{"formula": "Sr₂CaSe₃", "sg": "Cmcm, no. 63", "case": "+2.25% [001]/[010] shear strain", "xc": "r2SCAN", "calculated smallest direct gap [eV]": 2.271}
{"formula": "NaBaTiBiO₆", "sg": "F-43m, no. 216", "case": "-0.5% (001) biaxial strain", "xc": "DD-RSH-CAM", "calculated smallest direct gap [eV]": 3.275}